DFT results

Within revPBE, N substituting for Si in MgB2Si2 (Pnnm) (12.5% N) is found to have a density of states N(E) averaged over approximately E_F ± 0.4 eV of 0.296 states/eV per atom.
A Cr-for-Mo substitution (Cr(Mo)) in MoVS₂Se₂ (P3m1) (1-in-4 replacement) was studied in DFT (LDA), where its density of states N(E) averaged over approximately E_F ± 0.4 eV equals 0.393 states/eV per atom, its spin polarization ratio near the Fermi energy equals -7.95 %, its total magnetic moment per cell equals 1.537 Bohr magnetons and its highest spin moment of any atom equals 0.358 Bohr magnetons.
Within DFT-PBEsol, neutral antisite Nb on the vanadium sublattice (Nb(V)) in VNbC₂ (P6̄m2) (36-atom simulation cell) is found to have a density of states N(E) averaged over approximately E_F ± 0.4 eV of 0.788 states/eV per atom, a spin polarization ratio near the Fermi energy of 0.16 % and a highest spin moment of any atom of 0.050 Bohr magnetons.
Al₂InGaSe₄ (I222) was studied in DFT (r2SCAN), where its density of states N(E) averaged over approximately E_F ± 0.4 eV equals 0.056 states/eV per atom.